{"formula": "Hf2CaSnO6", "sg": "#38", "xc": "SevenNet-0+D3(BJ) (machine-learned potential)", "remark": "without LO-TO splitting", "highest zone-center phonon frequency [cm⁻¹]": 762}
{"formula": "CsCl-type MgLa", "case": "-0.5% biaxial strain in the (110) plane", "xc": "PET-OMAD-S (machine-learned potential)", "remark": "without LO-TO splitting", "highest zone-center phonon frequency [cm⁻¹]": 196}